Calculations on AlLaZn [Imm2, No. 44] ((001) plane strained biaxially by +1%) with r2SCAN+SOC yield a calculated band gap of 0.00 eV.

Calculations on ordered ZnS0.5Se0.25Te0.25 [Pm, No. 6] ([100] axis strained by +1.6%, remaining dimensions unchanged) with HSE06 hybrid DFT yield a calculated smallest valence-to-conduction band gap at the same k-point of 1.865 eV.

With DFT (PBEsol), we obtain for Ba2Br6RbTl [R3, No. 146] (constrained to the KTlBa2Br6 lattice) a minimum optical phonon frequency ω_min at the Γ point (imaginary modes negative) of 29.17 cm-1, an average high-frequency dielectric constant of 3.133, a directionally averaged long-wavelength refractive index of 1.770 and a double refraction (n_e − n_o) of -0.025.

With MACE-MPA-0 (machine-learned potential), we obtain for CuPd2Zn6 [P-62m, No. 189] a Hill-averaged shear modulus G_H of 25.96 GPa, an aggregate Young's modulus Y (VRH) of 71.55 GPa, a c11 of 157.0 GPa, a c12 of 97.27 GPa, a c13 of 61.47 GPa and a c33 of 137.6 GPa.

Calculations on CuLiTi4 [Cmmm, No. 65] (constrained to the Zr4LiCu lattice) with r2SCAN meta-GGA (remark: without LO-TO splitting) yield a highest-frequency Γ mode without LO–TO splitting of 350 cm-1.

Calculations on ordered AgIn0.5Ga0.5S0.5Se1.5 [P1, No. 1] with PET-OMAD-S (machine-learned potential) (remark: without LO-TO splitting) yield a highest-frequency Γ mode without LO–TO splitting of 316 cm-1.

Calculations on CoMn [R-3m, No. 166] with PET-OMat-S (machine-learned potential) yield a minimum optical phonon frequency ω_min at the Γ point (imaginary modes negative) of 112.7 cm-1.

Calculations on In3Ga2P3As2 [Imm2] (+1% biaxial strain in the (001) plane) with MACE-MPA-0+D3(BJ) (machine-learned potential) yield a minimum optical phonon frequency ω_min at the Γ point (imaginary modes negative) of 53.13 cm-1.

Calculations on Br6InRb2Sc [R-3, No. 148] with r2SCAN meta-GGA yield a density of 3.660 g/cm3, an average nearest-neighbor distance ⟨d_NN⟩ of 2.878 angstrom, a unit-cell parameter a of 8.275 angstrom, a length of lattice vector c of 18.59 angstrom and a Rb-site bond length averaged over the 6 nearest neighbours of 3.571 angstrom.

Calculations on TiHfS4 [P-6m2] with HSE06+D3(BJ) yield a V/N of 19.8 Å^3/atom.

Calculations on CsNaLiTaS4 [I-4] with r2SCAN meta-GGA yield a low-frequency dielectric constant of 7.7.

With DSH+SOC, we obtain for Ag5BrI4 [I4/mmm] (-1% biaxial strain in the (110) plane) a calculated band gap of 2.26 eV.